crystal	space group	system	method	remark	result
B-Ta2O5	-	F_i center, using elemental reference phases for the atomic chemical potentials	HSE06	a lower state may be missing; not checked against measurements	formation energy with Fermi level in mid gap 0.08 eV; most stable charge with Fermi level in mid gap -1 e; formation energy with Fermi level at valence band top (charge -1) 2.46 eV
BN	F-43m	interstitial Zn, with the pure elements as reservoirs	HSE06	a lower state may be missing; not checked against measurements	formation energy with Fermi level in mid gap 14.75 eV; most stable charge with Fermi level in mid gap 2 e; formation energy with Fermi level at valence band top (charge +2) 8.96 eV
cristobalite-like GeSe2	I-42d	O on Se's site, with the pure elements as reservoirs	rev-vdW-DF2 with HSE06 band edges	not checked against measurements	formation energy with Fermi level in mid gap -1.63 eV; most stable charge with Fermi level in mid gap 0.00 e
molybdenite (MoS2)	P6_3/mmc, No. 194	Li_Mo center, using elemental reference phases for the atomic chemical potentials	rev-vdW-DF2 with HSE06 band edges	not checked against measurements	formation energy with Fermi level in mid gap 3.97 eV; most stable charge with Fermi level in mid gap -1 e
ordered In0.75Al0.25As	P-43m, No. 215	W_In center, ordered compound, μi set to the pure elements	rev-vdW-DF2 with HSE06 band edges	not checked against measurements	formation energy with Fermi level in mid gap 2.86 eV; most stable charge with Fermi level in mid gap 1 e
LiNbO3-type LiTaO3	-	Ar_i center, using elemental reference phases for the atomic chemical potentials	rev-vdW-DF2 with HSE06 band edges	a lower state may be missing; the guest may have taken a host atom's site; not checked against measurements	formation energy with Fermi level in mid gap 4.61 eV; most stable charge with Fermi level in mid gap 0.00 e
monoclinic HfO2	P2_1/c, No. 14	Cd_Hf center, using elemental reference phases for the atomic chemical potentials	HSE06	a hybrid suits this metal reservoir poorly; not checked against measurements	formation energy with Fermi level in mid gap 8.26 eV; most stable charge with Fermi level in mid gap -2 e; formation energy with Fermi level at valence band top (charge +2) 10.36 eV; formation energy with Fermi level at valence band top (charge +1) 10.81 eV; formation energy with Fermi level at valence band top (charge 0) 11.53 eV; formation energy with Fermi level at valence band top (charge -2) 13.95 eV
alpha-Al2O3	R-3c, No. 167	B_Al center, using elemental reference phases for the atomic chemical potentials	rev-vdW-DF2 with HSE06 band edges	not checked against measurements	formation energy with Fermi level in mid gap 3.37 eV; most stable charge with Fermi level in mid gap 0.00 e
tetragonal MgF2	-	O_F center, using elemental reference phases for the atomic chemical potentials	r²SCAN with HSE06 band edges	not checked against measurements	formation energy with Fermi level in mid gap 3.95 eV; most stable charge with Fermi level in mid gap 0.00 e
zinc-blende Ge0.5Si0.5	-	Ru_Si center, using elemental reference phases for the atomic chemical potentials	r²SCAN with HSE06 band edges	not checked against measurements	formation energy with Fermi level in mid gap 1.35 eV; most stable charge with Fermi level in mid gap 0.00 e
ordered Sc0.125Al0.875N	Cm, No. 8	W_Al center, ordered-alloy cell, site 2a, N coordination number 4, mean distance to these N atoms 1.91 Å, with elemental reference states as the atomic chemical potentials	HSE06	a hybrid suits this metal reservoir poorly; not checked against measurements	formation energy with Fermi level in mid gap 4.58 eV; most stable charge with Fermi level in mid gap 1 e; formation energy with Fermi level at valence band top (charge +3) -2.31 eV; formation energy with Fermi level at valence band top (charge +2) -0.59 eV; formation energy with Fermi level at valence band top (charge +1) 1.90 eV; formation energy with Fermi level at valence band top (charge 0) 5.60 eV
tetragonal perovskite BaTiO3	-	F_i center, using elemental reference phases for the atomic chemical potentials	rev-vdW-DF2 with HSE06 band edges	the perfect host is probably unstable at 0 K; a lower state may be missing; not checked against measurements	formation energy with Fermi level in mid gap -0.52 eV; most stable charge with Fermi level in mid gap 1 e
ordered Ga0.125Al0.875N	Cm, No. 8	C_N center, ordered alloy, lattice site 2a, coordination shell Al ×3, Ga ×1 at avg. 1.91 Å, μi = μi(pure element)	HSE06	not checked against measurements	formation energy with Fermi level in mid gap 3.80 eV; most stable charge with Fermi level in mid gap -1 e; formation energy with Fermi level at valence band top (charge +1) 4.27 eV; formation energy with Fermi level at valence band top (charge 0) 4.88 eV; formation energy with Fermi level at valence band top (charge -1) 6.41 eV
w-AlN	-	B_N center, using elemental reference phases for the atomic chemical potentials	r²SCAN with HSE06 band edges	not checked against measurements	formation energy with Fermi level in mid gap 7.43 eV; most stable charge with Fermi level in mid gap 0.00 e
zircon-type HfSiO4	-	As_O center, using elemental reference phases for the atomic chemical potentials	r²SCAN with HSE06 band edges	not converged with the cell's size; not checked against measurements	formation energy with Fermi level in mid gap 9.97 eV; most stable charge with Fermi level in mid gap 0.00 e
cubic SrTiO3	Pm-3m	interstitial Ni, with the pure elements as reservoirs	HSE06	a lower state may be missing; a hybrid suits this metal reservoir poorly; not checked against measurements	formation energy with Fermi level in mid gap 0.59 eV; most stable charge with Fermi level in mid gap 2 e; formation energy with Fermi level at valence band top (charge +4) -3.65 eV; formation energy with Fermi level at valence band top (charge +3) -3.31 eV; formation energy with Fermi level at valence band top (charge +2) -2.74 eV; formation energy with Fermi level at valence band top (charge +1) -0.07 eV
cubic Y2O3	Ia-3, No. 206	Mg_Y center, 24d site, coordinated by 6 O at 2.28 Å on average, elemental reservoirs	rev-vdW-DF2 with HSE06 band edges	not checked against measurements	formation energy with Fermi level in mid gap 3.69 eV; most stable charge with Fermi level in mid gap -1 e
2H-WS2	-	K_i center, using elemental reference phases for the atomic chemical potentials	HSE06	a lower state may be missing; not checked against measurements	formation energy with Fermi level in mid gap 1.53 eV; most stable charge with Fermi level in mid gap 1 e; formation energy with Fermi level at valence band top (charge +1) 0.73 eV
ordered Hf0.5Zr0.5O2	P-1, No. 2	Zn_i center, ordered compound, μi set to the pure elements	HSE06	a lower state may be missing; not checked against measurements	formation energy with Fermi level in mid gap 1.71 eV; most stable charge with Fermi level in mid gap 2 e; formation energy with Fermi level at valence band top (charge +2) -3.74 eV; formation energy with Fermi level at valence band top (charge 0) 4.86 eV
beta-MoSi2	P6_222, No. 180	As_i center, using elemental reference phases for the atomic chemical potentials	rev-vdW-DF2 with HSE06 band edges	an unsure finite-size correction; a lower state may be missing; not checked against measurements	formation energy with Fermi level in mid gap 9.13 eV; most stable charge with Fermi level in mid gap -1 e
α-AlF3	R-3c	Y on Al's site, with the pure elements as reservoirs	HSE06	a hybrid suits this metal reservoir poorly; not checked against measurements	formation energy with Fermi level in mid gap -0.94 eV; most stable charge with Fermi level in mid gap 0.00 e; formation energy with Fermi level at valence band top (charge +1) -1.12 eV; formation energy with Fermi level at valence band top (charge 0) -0.94 eV
diamond-cubic Ge	Fd-3m	Zr on Ge's site, with the pure elements as reservoirs	rev-vdW-DF2 with HSE06 band edges	an unsure finite-size correction; not checked against measurements	formation energy with Fermi level in mid gap 1.31 eV; most stable charge with Fermi level in mid gap 0.00 e
AlSb	F-43m	interstitial As, with the pure elements as reservoirs	HSE06	a lower state may be missing; not checked against measurements	formation energy with Fermi level in mid gap 2.58 eV; most stable charge with Fermi level in mid gap -1 e; formation energy with Fermi level at valence band top (charge +1) 2.18 eV; formation energy with Fermi level at valence band top (charge 0) 2.76 eV; formation energy with Fermi level at valence band top (charge -1) 3.46 eV
As2Se3	C2/m, No. 12	B_i center, using elemental reference phases for the atomic chemical potentials	rev-vdW-DF2 with HSE06 band edges	a lower state may be missing; not checked against measurements	formation energy with Fermi level in mid gap 0.63 eV; most stable charge with Fermi level in mid gap 1 e
Si2ON2	Cmc21	interstitial Mo, with the pure elements as reservoirs	HSE06	a lower state may be missing; a hybrid suits this metal reservoir poorly; not checked against measurements	formation energy with Fermi level in mid gap 5.59 eV; most stable charge with Fermi level in mid gap 1 e; formation energy with Fermi level at valence band top (charge +3) -1.16 eV; formation energy with Fermi level at valence band top (charge +2) -0.37 eV; formation energy with Fermi level at valence band top (charge +1) 2.29 eV; formation energy with Fermi level at valence band top (charge 0) 6.40 eV
cassiterite (SnO2)	-	Ru_Sn center, using elemental reference phases for the atomic chemical potentials	HSE06	a hybrid suits this metal reservoir poorly; not checked against measurements	formation energy with Fermi level in mid gap 2.06 eV; most stable charge with Fermi level in mid gap 0.00 e; formation energy with Fermi level at valence band top (charge +1) 0.72 eV; formation energy with Fermi level at valence band top (charge 0) 2.06 eV
zinc-blende GaAs	F-43m, No. 216	Te_As center, using elemental reference phases for the atomic chemical potentials	rev-vdW-DF2 with HSE06 band edges	not checked against measurements	formation energy with Fermi level in mid gap 0.56 eV; most stable charge with Fermi level in mid gap 1 e
rhombohedral YOF	-	Ti_i center, using elemental reference phases for the atomic chemical potentials	rev-vdW-DF2 with HSE06 band edges	a lower state may be missing; not checked against measurements	formation energy with Fermi level in mid gap 1.68 eV; most stable charge with Fermi level in mid gap 2 e
WO3	P21/c	interstitial N, with the pure elements as reservoirs	rev-vdW-DF2 with HSE06 band edges	a lower state may be missing; not checked against measurements	formation energy with Fermi level in mid gap 1.16 eV; most stable charge with Fermi level in mid gap 3 e
α-Ga2O3	R-3c	interstitial Fe, with the pure elements as reservoirs	rev-vdW-DF2 with HSE06 band edges	a lower state may be missing; an unsure finite-size correction; not checked against measurements	formation energy with Fermi level in mid gap 1.15 eV; most stable charge with Fermi level in mid gap 3 e
C-type Dy2O3	-	As_Dy center, site 8a, first shell 6 × O at 2.28 Å on average, μi = μi(elemental)	HSE06	the guest's 4f shell is frozen; not checked against measurements	formation energy with Fermi level in mid gap 7.25 eV; most stable charge with Fermi level in mid gap 0.00 e; formation energy with Fermi level at valence band top (charge +2) 1.90 eV; formation energy with Fermi level at valence band top (charge 0) 7.25 eV; formation energy with Fermi level at valence band top (charge -2) 16.24 eV
baddeleyite (ZrO2)	-	Ir_Zr center, using elemental reference phases for the atomic chemical potentials	HSE06	a hybrid suits this metal reservoir poorly; not checked against measurements	formation energy with Fermi level in mid gap 10.07 eV; most stable charge with Fermi level in mid gap -1 e; formation energy with Fermi level at valence band top (charge +3) 7.16 eV; formation energy with Fermi level at valence band top (charge +2) 7.23 eV; formation energy with Fermi level at valence band top (charge +1) 8.38 eV; formation energy with Fermi level at valence band top (charge 0) 10.10 eV